An Au_Ag center in tetragonal Ga₂AgSe₄ in P4̄2m (1 in every 4 substituted) was studied in PBEsol, where its density of states within about 0.4 eV of the Fermi level equals 0.410 states/eV per atom.

I substituting for Te (site 2 of 2) in Nb2Te in C2/m (1 in 12) was studied in BLYP, where its density of states within about 0.4 eV of the Fermi level equals 0.661 states/eV per atom.

Within r2SCAN+SOC, a neutral Sn-on-Ag antisite in AgSn2 in I4/mmm (27-atom cell) is found to have a density of states within about 0.4 eV of the Fermi level of 0.390 states/eV per atom.

Within PBEsol, a Cd_Pd center in orthorhombic Pd₂USi₂ in Fmmm (1 in every 12 substituted) is found to have a density of states within about 0.4 eV of the Fermi level of 1.444 states/eV per atom, a net spin moment of the cell of 0.000 μB and a largest spin moment on one atom of 1.929 μB.

Within r2SCAN, a neutral Al vacancy (6-fold site) in Y3PdAl5 in P31m (27-atom cell) is found to have a density of states within about 0.4 eV of the Fermi level of 0.383 states/eV per atom.

WGe2 in I4/mmm was studied in LDA, where its density of states within about 0.4 eV of the Fermi level equals 0.277 states/eV per atom.

orthorhombic Au₂Cu₄Co₂Ru in Immm was studied in PBEsol, where its density of states within about 0.4 eV of the Fermi level equals 1.042 states/eV per atom, its spin polarisation near the Fermi level equals -52.29 % and its largest spin moment on one atom equals 1.674 μB.

monoclinic YLa₂Mg in C2/m was studied in optPBE-vdW, where its density of states within about 0.4 eV of the Fermi level equals 1.316 states/eV per atom.

tetragonal Al₂Cu₂Pd₂TiZr in P4̄m2 was studied in r2SCAN+SOC, where its density of states within about 0.4 eV of the Fermi level equals 0.429 states/eV per atom.

rhombohedral AgPd₃Se₆ in R3 was studied in HSE06 (remark: doubtful), where its density of states within about 0.4 eV of the Fermi level equals 0.329 states/eV per atom.

Within HSE12s, a V_Ga⁰ center in cubic Ga₄Cr in Im3̄m (supercell size: 25 atoms) is found to have a density of states within about 0.4 eV of the Fermi level of 0.182 states/eV per atom.

A neutral Ir-on-Ca antisite in CaIrSn3 in I4mm (25-atom cell) was studied in HSE06, where its density of states within about 0.4 eV of the Fermi level equals 0.346 states/eV per atom.

Within HSE06, a neutral Mg vacancy (12-fold site) in Mg2Rh in Cmcm (36-atom cell) is found to have a density of states within about 0.4 eV of the Fermi level of 0.243 states/eV per atom.

Within PBEsol, Pb substituting for Bi in LaBiRu2O6 in R3 (1 in 4) (remark: doubtful: the average over energy may be far from the value at the Fermi level itself, and can even change the other way) is found to have a density of states within about 0.4 eV of the Fermi level of 0.722 states/eV per atom.

tetragonal RhIrW₂ in I4/mmm was studied in HSEsol, where its density of states within about 0.4 eV of the Fermi level equals 0.359 states/eV per atom.

Au substituting for Ir in Mg4IrZn in I4/m (1 in 10) was studied in rev-vdW-DF2, where its density of states within about 0.4 eV of the Fermi level equals 0.420 states/eV per atom.